Calculated properties

- bare NiAl(110), surface Ni atom (bonded to 6 Al and 4 Ni, and to O of the adsorbate; 0.1 Å below the adsorbate-free surface's top heavy atom) beside adsorbed atomic O, coverage 1.08 per nm²: r²SCAN+rVV10 smallest bonded Ni–Al distance 2.41 Å, longest Ni–Al bond 2.62 Å, shortest Ni–Ni bond length 2.68 Å, max. Ni-Ni bond distance 2.96 Å, Ni–O bond length to the adsorbate 1.96 Å